Calculated properties

Compound & System & Functional & Remark & Change in ideal tensile strength relative to the clean grain boundary [%] \\
\hline
Bi substituting for Cu at the Σ9 (221)[1-10] symmetric tilt grain boundary in fcc Cu & one Bi atom per 0.39 nm² of boundary, pulled along its normal at 0 K with the lateral lattice held, 80-site bicrystal 5.1 Å across at its narrowest with boundaries 12 Å apart & RPBE & not checked against measurements; the boundary with Bi gave way in part first, so it may depend much on the loading steps & -30.1 \\